- Sc2O (space group I41/amd): HSE12s density of states within about 0.2 eV of the Fermi level 0.338 states/eV per atom
- Ti2ZrRh (space group P4/mmm): HSE06 hybrid DFT lowest optical phonon at the zone centre (negative if imaginary) 125.3 cm⁻¹
- HfTi₂C₂ (space group Immm, no. 71): r2SCAN meta-GGA volume 13.2 Å³/atom
- indium(III) phosphide, +3.6% shear deformation between [001] and [110]: r2SCAN meta-GGA lowest optical phonon at the zone centre (negative if imaginary) 292.0 cm⁻¹